RPBE at r2SCAN's lattice gives Sb on Si's site next to interstitial N in diamond cubic Si (space group Fd-3m) (charge +1, Cs symmetry, local vibrational mode: the 2nd highest of 2) a harmonic wavenumber (64-site cell, one k-point) of 760 cm-1.